Computed values

Formula & Symmetry & Case & Functional & Remark & Surface energy [J/m2] \\
\hline
K2CuVSe4 (potassium copper vanadium selenide) & Fddd, no. 70 & (100)-oriented surface, 5.5 Å thin film & DFT (LDA) & doubtful: it includes the strain energy of another functional's geometry & 0.88 \\
LiSnS2 (lithium tin sulfide) & R-3m, no. 166 & (10-10)-oriented surface, 6.5 Å thin film & DFT (r2SCAN) & - & 0.32 \\
Pd2AgSn8 & C2/m & (100) surface, 8.2 Å film & PET-OMAD-S (machine-learned potential) & - & 0.62 \\
Co2AgCu & I4/mmm & (100) surface, 8.9 Å film & MACE-MPA-0 (machine-learned potential) & - & 1.26 \\
RbCaCl3 & I4/mcm & (100) surface, 3.7 Å film & DFT (r2SCAN) & - & 0.31 \\
intermetallic Sr2NiCu (11-20) & R3m, no. 160 & 4.2 Å thin film & r2SCAN+rVV10 & - & 0.80 \\
intermetallic CoPt2Ni3 (10-10) & P-3m1, no. 164 & 4.6 Å thin film & r2SCAN+rVV10 & doubtful: it includes the strain energy of another functional's geometry & 2.38 \\
Sc8Te (scandium telluride) & P-62m, no. 189 & (10-10)-oriented surface, 14.5 Å thin film & HSE03 & doubtful: it includes the strain energy of another functional's geometry & 1.39 \\
intermetallic BaPtPdAl2 (110) & Cmme, no. 67 & 4.5 Å thin film & hybrid DFT (HSE06) & doubtful: it includes the strain energy of another functional's geometry & 0.76 \\
Ba2Se3 (barium selenide) & Cmc2_1, no. 36 & (010)-oriented surface, 4.4 Å thin film & HSE12 & doubtful: it includes the strain energy of another functional's geometry & 0.17 \\
LaAuO (lanthanum gold oxide) & P4/nmm, no. 129 & (101)-oriented surface, 7.0 Å thin film & r2SCAN+D3(BJ)-ATM & - & 0.82 \\
TiVO4 (titanium vanadium oxide) & Pmma, no. 51 & (100)-oriented surface, 7.6 Å thin film & HISS & doubtful: it includes the strain energy of another functional's geometry & 0.90 \\
Hf4CuP (hafnium copper phosphide) & P4/mcc, no. 124 & (101)-oriented surface, 8.1 Å thin film & r2SCAN+SOC & doubtful: it includes the strain energy of another functional's geometry & 1.96 \\
BaPdInSn2 & I4mm & (100) surface, 7.3 Å film & DFT (r2SCAN) & - & 0.68 \\
CePd2Si2 (cerium palladium silicide) & I4/mmm, no. 139 & (100)-oriented surface, 6.2 Å thin film & SevenNet-l3i5 (machine-learned potential) & - & 1.22 \\
Hf2PtSi2 (hafnium platinum silicide) & P4/mbm, no. 127 & (100)-oriented surface, 6.3 Å thin film & PET-OMat-S (machine-learned potential) & - & 1.84 \\
BeZnS2 (beryllium zinc sulfide) & Pna2_1, no. 33 & (100)-oriented surface, 15.5 Å thin film & r2SCAN+D3(BJ) & - & 0.73 \\
Sc3RhGa3Si2 (scandium rhodium gallium silicide) & P-62m, no. 189 & (10-10)-oriented surface, 17.0 Å thin film & PET-OMat-S (machine-learned potential) & - & 1.25 \\
intermetallic Pt8Ni (100) & I4/mmm, no. 139 & 16.5 Å thin film & DFT (r2SCAN) & doubtful & 2.14 \\
intermetallic Ti3Zn2Ga (110) & P4/mmm, no. 123 & 7.9 Å thin film & DFT (LDA) & doubtful: it includes the strain energy of another functional's geometry & 1.97 \\
intermetallic TiAl2 (010) & Pmmn, no. 59 & 7.5 Å thin film & DFT (PBEsol) & - & 1.66 \\
Cs2GeI4 (100) & I4/mmm, no. 139 & 8.7 Å thin film & PET-OMat-S+D3(BJ) (machine-learned potential) & - & 0.19 \\
intermetallic ZnSn2Bi (11-20) & R3m, no. 160 & 8.7 Å thin film & sX-LDA & doubtful: it includes the strain energy of another functional's geometry & 0.44 \\
intermetallic CaY8 (110) & I4/mmm, no. 139 & 7.5 Å thin film & r2SCAN+SOC & doubtful: it includes the strain energy of another functional's geometry & 1.08 \\